Crystal, Theory, Remark, Result
single In adatom on θ-TaN(0001) carrying a complete NH layer on the next N sites, rev-vdW-DF2, an idealized termination, "nearest-neighbor N distance at the saddle point of the minimum-barrier hop 2.35 angstrom; elevation above the unadsorbed surface's outermost atom at the activated state of the easiest hop 0.89 angstrom; QTAIM (Bader) charge at the saddle point of the lowest-barrier hop 0.58 e; abs(m_s) of the adatom from Hirshfeld partitioning, saddle point of the lowest-barrier hop 0.00 μB"
a single N adatom on bare β-Si3N4(0001), r2SCAN+rVV10, "a lower site may have been missed; the surface is metastable, as it has a lower form", "shortest distance to an N atom at the most stable adsorption site 1.27 angstrom; perpendicular height over the clean surface's highest atom, in the most favorable site 0.55 angstrom; Bader charge at the most stable site -0.59 e; magnitude of the adatom's Hirshfeld magnetic moment (spin only) at the lowest-energy site 0.01 μB"